Task: estimate the r2SCAN result for O_C at the C core of the 90° Shockley partial dislocation in silicon carbide (space group F-43m, no. 216) (Burgers vector 1/6⟨112⟩, line along ⟨110⟩, glide plane (111), core structure: glide set, with the double-period reconstruction, one defect per 12.3 Å of line) (remark: this method missed its lab check in Si).
Answer: defect–dislocation binding energy at midgap EF, q = 0 at the core and q = +2 in the bulk, positive for attraction 2.19 eV, segregation energy to the dislocation for charge state +2, sign chosen so that positive means attraction 0.46 eV and segregation energy to the dislocation for charge state 0, sign chosen so that positive means attraction 3.59 eV

Q: What does r2SCAN give for interstitial ruthenium atom at a 30° Shockley partial dislocation in silicon (space group Fd-3m, no. 227) (Burgers vector 1/6⟨112⟩, line along ⟨110⟩, glide plane (111), core structure: glide set, with its core atoms paired along the line, one defect per 15.4 Å of line) (remark: this method missed its lab check)?
A: The segregation energy to the dislocation for charge state 0, sign chosen so that positive means attraction is 0.45 eV and the segregation energy to the dislocation for charge state -1, sign chosen so that positive means attraction is 0.61 eV.